Calculated properties

SnCdK2S4 [#121], (001) slab, 13.4 Å film by r2SCAN => electron affinity 5.5 eV
LaY2In6 [P6/mmm], (10-10) surface, 7.4 Å film by HSE06 (remark: doubtful: it includes the strain energy of another functional's geometry) => surface energy 0.8 J/m²